Computed values

compound	space group	system	functional	remark	result
WS2 (tungsten(IV) sulfide)	-	S primary knock-on atom (PKA), 2H, struck atom bonded to 3 W, 150-atom supercell, T = 0 K, r2SCAN+rVV10 lattice, kick direction near 3° off [0001], 47° from pointing at a bonded neighbour, straight-line path 0.2 Å from the S atom 3.1 Å in front	r2SCAN molecular dynamics	may be off, as a trajectory didn't conserve energy well	highest kinetic energy reached by any atom except the primary knock-on atom after a recoil of 35.7 eV 18.9 eV
BN (boron nitride)	F-43m, No. 216	B primary knock-on atom (PKA), 4 N nearest neighbours, 184-atom supercell at 0 K, initial velocity ~3° from [111] and 3° from the vector to one of those neighbours, aimed to miss the N atom 1.6 Å ahead by 0.1 Å	r2SCAN molecular dynamics	-	highest kinetic energy reached by any atom except the primary knock-on atom after a recoil of 42.8 eV 30.3 eV
SiO2 (silicon(IV) oxide)	-	O primary knock-on atom (PKA), alpha-quartz phase, 2 bonds to silicon, simulation cell of 180 atoms at 0 K, initial velocity roughly 3° from [10-10] and 28° from head-on to a bonded neighbour, Si atom 1.4 Å forward along that line and 0.8 Å off it	r2SCAN molecular dynamics	-	highest kinetic energy reached by any atom except the primary knock-on atom after a recoil of 11.9 eV 3.8 eV; highest kinetic energy reached by any atom except the primary knock-on atom after a recoil of 14.3 eV 4.6 eV; highest kinetic energy reached by any atom except the primary knock-on atom after a recoil of 17.2 eV 5.4 eV; highest kinetic energy reached by any atom except the primary knock-on atom after a recoil of 20.6 eV 6.5 eV; highest kinetic energy reached by any atom except the primary knock-on atom after a recoil of 24.8 eV 7.7 eV; highest kinetic energy reached by any atom except the primary knock-on atom after a recoil of 29.7 eV 9.0 eV
AlSb	F-43m	recoiling Sb atom, bonded to 4 Al, 144-atom cell at 0 K, kicked along [1 0.08 0.09], 55° from pointing at a bonded neighbour, on a line that passes 1.6 Å from the Al atom 4.9 Å ahead	r2SCAN molecular dynamics	-	highest kinetic energy reached by any atom except the primary knock-on atom after a recoil of 6.91 eV 0.7 eV; highest kinetic energy reached by any atom except the primary knock-on atom after a recoil of 8.29 eV 0.8 eV; highest kinetic energy reached by any atom except the primary knock-on atom after a recoil of 9.95 eV 1.2 eV; highest kinetic energy reached by any atom except the primary knock-on atom after a recoil of 11.9 eV 1.6 eV; highest kinetic energy reached by any atom except the primary knock-on atom after a recoil of 13.1 eV 0.9 eV; highest kinetic energy reached by any atom except the primary knock-on atom after a recoil of 14.3 eV 0.9 eV
Si2N2O	-	recoiling Si atom, sinoite structure, axes c < b < a, bonded to 3 N and 1 O, 200-atom cell at 0 K, kicked along [-1 -0.34 0.94], 36° from pointing at a bonded neighbour, on a line that passes 0.9 Å from the N atom 3.8 Å ahead	r2SCAN molecular dynamics	-	highest kinetic energy reached by any atom except the primary knock-on atom after a recoil of 11.9 eV 2.7 eV; highest kinetic energy reached by any atom except the primary knock-on atom after a recoil of 17.2 eV 3.8 eV; highest kinetic energy reached by any atom except the primary knock-on atom after a recoil of 20.6 eV 4.6 eV; highest kinetic energy reached by any atom except the primary knock-on atom after a recoil of 24.8 eV 5.3 eV; highest kinetic energy reached by any atom except the primary knock-on atom after a recoil of 29.7 eV 6.2 eV; highest kinetic energy reached by any atom except the primary knock-on atom after a recoil of 32.6 eV 6.6 eV
MgO (magnesium monoxide)	Fm-3m, No. 225	O primary knock-on atom (PKA), [0.63 1 -0.58] recoil in a 184-atom cell at 0 K, 6-fold Mg coordination, launched 40° from the vector to a bonded neighbour, initial line of flight passing 0.9 Å from the Mg atom 3.5 Å ahead	r2SCAN molecular dynamics	-	highest kinetic energy reached by any atom except the primary knock-on atom after a recoil of 88.7 eV 33.2 eV
Sb2Te3 (diantimony tritelluride)	-	Te primary knock-on atom (PKA), tetradymite structure, primary knock-on atom coordinated by 3 Sb, 140-atom simulation cell at 0 K with the r2SCAN+rVV10 lattice, Miller-Bravais recoil direction [0.93 -1 0.07 0.06], 19° from the nearest bond direction, straight-line path passing 1.0 Å from the Sb atom 2.8 Å ahead	r2SCAN molecular dynamics	-	highest kinetic energy reached by any atom except the primary knock-on atom after a recoil of 6.91 eV 3.2 eV; highest kinetic energy reached by any atom except the primary knock-on atom after a recoil of 9.95 eV 4.8 eV; highest kinetic energy reached by any atom except the primary knock-on atom after a recoil of 14.3 eV 7.2 eV; highest kinetic energy reached by any atom except the primary knock-on atom after a recoil of 17.2 eV 8.8 eV; highest kinetic energy reached by any atom except the primary knock-on atom after a recoil of 18.8 eV 9.6 eV; highest kinetic energy reached by any atom except the primary knock-on atom after a recoil of 20.6 eV 10.6 eV
AlF3 (aluminium trifluoride)	-	F primary knock-on atom (PKA), α-AlF3, CN = 2 (Al), 176 atoms, 0 K, knock-on ~3° from [10-10], 49° from the closest bond, miss distance 0.3 Å to the F atom 5.0 Å in front	r2SCAN molecular dynamics	-	highest kinetic energy reached by any atom except the primary knock-on atom after a recoil of 29.7 eV 11.7 eV
GaP (gallium monophosphide)	F-43m, No. 216	P primary knock-on atom (PKA), 4 Ga nearest neighbours, 144-atom supercell at 0 K, initial velocity ~3° from [110] and 33° from the vector to one of those neighbours, aimed to pass 0.2 Å from the P atom 3.9 Å ahead	r2SCAN molecular dynamics	-	highest kinetic energy reached by any atom except the primary knock-on atom after a recoil of 17.2 eV 3.4 eV; highest kinetic energy reached by any atom except the primary knock-on atom after a recoil of 18.8 eV 3.6 eV; highest kinetic energy reached by any atom except the primary knock-on atom after a recoil of 20.6 eV 3.9 eV